## Si(111), with one H on each top Si atom, etch step (*Si)SiH(OH)2 + HF(g) + H2O(g) → *SiH + H2O(g) + SiHF(OH)2(g) (HF breaking the last Si-Si back bond, with H2O as the proton's relay), 1.15 nm² cell
r²SCAN+rVV10 results
zero-point correction to the activation barrier from the adsorbed state: -0.05 eV
ZPE correction to E_TS (referenced to separated reactants): 0.16 eV
ZPVE correction to the pre-reaction co-adsorption energy of both molecules: 0.21 eV
difference in zero-point vibrational energy between the separated products and the separated reactants: 0.01 eV

## OH-functionalized amorphous SiO2 at 4.1 OH/nm², etch step (*O)SiF3 + PF3(g) → *OPF2 + SiF4(g) (PF3 breaking the last Si-O back bond; once the site has reacted with 2 HF), at the Si that starts bonded to F at 1.56, F at 1.57, F at 1.57 and O at 1.60 Å, whose 1.60 Å bond breaks, 1.45 nm² cell
r²SCAN+rVV10 results
remark: one patch of a glass that a learned potential made; one site of one small amorphous model; the surface is metastable, as it has a lower form
ZPE correction to the activation energy from the adsorbed state: -0.02 eV
zero-point vibrational energy (ZPVE) contribution to the transition state energy relative to isolated reactants: 0.01 eV
zero-point energy correction to the adsorption energy prior to reaction: 0.02 eV
vibrational zero-point energy of the separated products relative to that of the separated reactants: 0.00 eV